Formula  Space group  Case  Theory  Remark  Result
PtNiGeSi(100) slab  Pmn2_1  7.1 Å thin film  PBE  -  E_vac − E_F 4.73 eV
CoNiSi2  Pmm2  (110) surface, 8.6 Å film  r²SCAN  doubtful: it includes the strain energy of another functional's geometry  surface formation energy 1.39 J m⁻²
InGaSeS  P3m1  -  revTPSS  doubtful: it includes the strain energy of another functional's geometry  mixing enthalpy with respect to P-6m2 In2SeS and P-6m2 Ga2SeS 30.11 meV atom⁻¹
vacancy-ordered double perovskite rubidium hexachloropalladate(111) slab  -  22.8 Å thin film  PET-OMAD-S (machine-learned potential)  -  surface formation energy 0.07 J m⁻²